Computed values

orthorhombic ordered CoCl0.5I2.5 (space group No. 38) by rev-vdW-DF2 -> electron effective mass m* 0.52 m0
β-quartz silicon dioxide by PBEsol -> electron effective mass m* 0.52 m0 [observed: SiO2 (amorphous): electron mass = 0.5 m_e (film, tunnelling effective mass, thermally grown thin oxide, Fowler-Nordheim tunnelling)]
orthorhombic CH3SiNO (space group No. 62), in the unit cell of CH3GeNO by r2SCAN+rVV10 -> electron effective mass m* 1.01 m0
wurtzite-derived beryllium silicon nitride, (010) in-plane biaxial strain of -1% by LDA -> electron effective mass m* 0.47 m0
tetragonal LaCuOSe (lanthanum copper oxyselenide) (space group No. 129) by HSE06 -> electron effective mass m* 0.37 m0
triclinic C10H12N2O8S2 (space group No. 2) by rVV10 (remark: doubtful) -> electron effective mass m* 5.02 m0
triclinic Sn6H16O4P2 (space group No. 2) by vdW-DF3-opt1 -> electron effective mass m* 0.53 m0
Hf3Si3N8 (space group R3), +4.5% biaxial strain in the (0001) plane by PBEsol -> electron effective mass m* 1.75 m0
monoclinic ordered LiSrAs0.75P0.25 (space group No. 6), at a pressure of 3 GPa by mBJ -> electron effective mass m* 0.52 m0
monoclinic C2Br3N (space group No. 14), at a pressure of 1.5 GPa by HISS+SOC -> electron effective mass m* 2.03 m0
triclinic C4H4TlI3N2 (space group No. 2), uniaxial strain ε = +0.75% along [010] by HSE06+D3(BJ) (remark: doubtful) -> electron effective mass m* 1.80 m0
ilmenite-type zinc metatitanate, (0001) in-plane biaxial strain of +3% by r²SCAN (remark: doubtful) -> electron effective mass m* 3.07 m0
monoclinic AsOF (space group No. 9), (100) in-plane biaxial strain of +2% by rVV10 -> electron effective mass m* 0.76 m0
Hf3Pt2NiSi3 (space group P3m1) by WC -> electron effective mass m* 1.00 m0
rhombohedral Cs6BiSbSe6 (space group No. 160) by HSE06 -> electron effective mass m* 0.61 m0
InVO4 (space group I41/a) by r²SCAN -> electron effective mass m* 1.15 m0